We ran DFT-PBEsol on the (1 0 0) SrCuMnAs$_{2}$ surface [No. 119] (t$_{film}$ = 6.0 Å) and found that its net magnetic moment μ is 0.65 μ_B/atom.
When Ta$_{2}$W$_{2}$GeSi$_{7}$ [No. 8] is calculated with DFT-PBEsol, the electronic DOS in a window of about ±0.4 eV centered on the Fermi energy is 0.236 states/eV per atom.
We ran DFT-PBEsol on neutral In$_{\mathrm{Li}}$ in InLiO [No. 123] (simulation box of 24 atoms) and found that its mean radial shift ⟨Δr⟩ of the defect's first neighbours (negative if inward) is 0.020 Å and its largest displacement magnitude among host-lattice atoms is 0.084 Å.
When neutral V$_{\mathrm{Te}}$ in lead telluride (PbTe) [No. 139] (32-atom supercell at +1% equibiaxial strain parallel to (001), Pb-rich growth conditions) is calculated with MACE-MPA-0 (machine-learned potential) (remark: doubtful), the energy of formation is 0.82 eV.
We ran DFT-PBEsol on W$_{\mathrm{Zr}}$ in HfZrTiN$_{3}$ [No. 156] (sublattice concentration 1/4) and found that its ΔE$_{sub}$ is 3.60 eV.
When lithium aluminum disulfide (LiAlS$_{2}$) [No. 160] is calculated with DFT-PBE, the K$_{0}$ is 39 GPa.
When the (11$\bar{2}$0) RuIrCo surface [No. 156] (t$_{film}$ = 5.3 Å) is calculated with DFT (LDA), the E$_{surf}$ is 3.33 J/m².
When BiSbSe3 [R3m] is calculated with DFT (LDA) (remark: doubtful: it includes the strain energy of another functional's geometry), the E$_{f}$ is -0.30 eV atom⁻¹.
We ran PBE+D3(BJ) on the (0 1 0) Mg$_{3}$ZnO$_{4}$ surface [No. 12] (t$_{film}$ = 4.5 Å) and found that its E$_{vac}$ − E$_{CBM}$ is 3.74 eV.
We ran DFT-PBEsol on FeCoNi [No. 107] and found that its electronic DOS in a window of about ±0.2 eV centered on the Fermi energy is 1.132 states/eV per atom, its mean Fermi velocity ⟨v$_{F}$⟩ is 2.653 10⁵ m/s, its spin polarisation in the vicinity of the Fermi level is -64.37 % and its largest local magnetic moment (spin contribution) is 2.485 Bohr magnetons.
When BaH2 [Pnma] is calculated with DFT-r2SCAN, the computed minimum direct energy gap is 3.839 eV.
When Ga substituting for Si (next to 4 Ni) in CoNi3Si8 [Pmmm] (1 in 16) is calculated with DFT-PBEsol, the ΔE$_{sub}$ is -0.01 eV.
When TaTi$_{3}$N$_{4}$ [No. 164] is calculated with DFT-PBE, the a-axis length is 2.934 Å and the c-axis length is 10.93 Å.
We ran DFT-PBE on the (1 1 0) Heusler MnNi$_{2}$Sb surface [No. 225] (t$_{film}$ = 8.4 Å) and found that its work function φ is 4.37 eV.
When the (1 0 0) θ-alumina surface (t$_{film}$ = 11.6 Å) is calculated with DFT (LDA), the IP is 7.35 eV.
We ran DFT-r2SCAN on the (1 1 0) chalcopyrite copper gallium diselenide surface [No. 122] (t$_{film}$ = 7.9 Å) and found that its IP is 5.29 eV.
When AlIn$_{3}$Sb$_{2}$Bi$_{2}$ [No. 42] is calculated with vdW-DF2, the electronic DOS in a window of about ±0.2 eV centered on the Fermi energy is 0.297 states/eV per atom.
We ran MACE-MPA-0 (machine-learned potential) on BaSrZr$_{2}$O$_{6}$ [No. 225] and found that its volume is 15.1 Å3/atom.
When neutral V$_{\mathrm{Te}}$ (next to 5 Pb and 1 Sn) in SnPbTe$_{2}$ [No. 129] (32-atom host supercell, chemical potentials taken from the elemental phases) is calculated with DFT-r2SCAN (remark: doubtful: it includes the strain energy of another functional's geometry), the energy of formation is 2.05 eV.
We ran DFT-PBEsol on the (100) surface of PbCdS2 [Pmn21] (5.8 Å film) and found that its computed minimum direct energy gap is 0.778 eV.
When a 2D sheet of ScGe$_{2}$SbSe$_{5}$ [No. 156] (1 ML) is calculated with DFT-r2SCAN (remark: doubtful), the IP is 4.96 eV.
When neutral V$_{\mathrm{Mg}}$ in wurtzite magnesium telluride (simulation box of 36 atoms) is calculated with rSCAN, the net μ$_{spin}$ per cell is 2 Bohr magnetons and the largest local magnetic moment (spin contribution) is 0.222 Bohr magnetons.
We ran DFT-PBE on Hf$_{2}$TiC$_{3}$ [No. 164] (remark: doubtful: it includes the strain energy of another functional's geometry) and found that its E$_{f}$ is -0.90 eV atom⁻¹.
Experimentally, GeS2 (amorphous) has an optical gap of 3.15 eV. We ran HSE06@PBE on germanium disulfide (GeS$_{2}$) [No. 137] and found that its computed bandgap is 2.11 eV.